Computed values

With DFT (PBE), we obtain for ordered Hf0.25Zr0.5Ti0.25Si (space group #6) ((001) in-plane biaxial strain of -3%, no out-of-plane cell relaxation) a strain-induced change in total energy of 36.30 meV atom⁻¹ and a mean in-plane stress σ∥ (positive = tensile) of -12.19 GPa. With PET-MAD-S 1.6+D3(BJ) (machine-learned potential), we obtain for Zn2AsBr (space group #3) ((001)-plane biaxial strain: -1.6%) a strain-induced change in total energy of 2.771 meV atom⁻¹ and a mean in-plane stress σ∥ (positive = tensile) of -1.269 GPa. With DFT (PBEsol), we obtain for ordered Ge0.25Si0.75 (space group #160) ((0001)-plane biaxial strain: -2.4%) (remark: doubtful) a strain-induced change in total energy of 16.10 meV atom⁻¹. With SevenNet-l3i5 (machine-learned potential), we obtain for KNaMgF4 (space group #107) ((001)-plane biaxial strain: -2.4%) a strain-induced change in total energy of 5.739 meV atom⁻¹ and a mean in-plane stress σ∥ (positive = tensile) of -2.811 GPa. With DFT (PBE), we obtain for cadmium metastannate (space group #155) ((11-20) in-plane biaxial strain of +3%, no out-of-plane cell relaxation) a strain-induced change in total energy of 19.46 meV atom⁻¹ and a mean in-plane stress σ∥ (positive = tensile) of 7.480 GPa. Calculations on TaWC2 (space group #156) (uniaxially strained by -3.6% along [1-100]) with r2SCAN meta-GGA (remark: doubtful) yield a strain-induced change in total energy of 5.739 meV atom⁻¹. With PET-OMAD-S (machine-learned potential), we obtain for Ti6ZnSn (space group #187) ((11-20) in-plane biaxial strain of +1%, no out-of-plane cell relaxation) a strain-induced change in total energy of 2.709 meV atom⁻¹ and a mean in-plane stress σ∥ (positive = tensile) of 2.539 GPa. Calculations on indium(III) antimonide-I ((111) in-plane biaxial strain of +2%, no out-of-plane cell relaxation) with PET-OMat-S (machine-learned potential) yield a strain-induced change in total energy of 7.228 meV atom⁻¹ and a mean in-plane stress σ∥ (positive = tensile) of 1.540 GPa.